Calculated properties

Calculations on BaMnCm2S5 (I4/mcm) with DFT (r2SCAN) yield a bulk over shear modulus of 1.90, a longitudinal sound speed of 4.03 km/s, a transverse sound speed of 2.24 km/s, a mean sound speed of 2.50 km/s, a Debye temperature of 261 K and a minimum lattice thermal conductivity of 0.58 W/(m K).